Computed values

formula & system & theory & remark & O extraction energy from the stoichiometric interface (μ$_O$ from O$_2$ at 0 K, no correction applied) [eV per O removed] \\
\hline
short-circuited RuO$_2$(100)/Hf$_{0.5}$Zr$_{0.5}$O$_2$(001)/RuO$_2$(100) capacitor with a polar Pca2_1 film and O-terminated electrodes & 8 cation planes thick, ordered alloy, rutile RuO2 strained to fit the film, abrupt single-domain model, polarization counted from cubic fluorite, with 1 O removed for each outermost cation at its top interface, polarized toward the top interface & PBEsol on r2SCAN+rVV10 geometries & not checked against measurements; an electrode reconstructed; an energy is sensitive to spin; the reference film became distorted at an interface; includes any change in the interface's reconstruction & 2.96 \\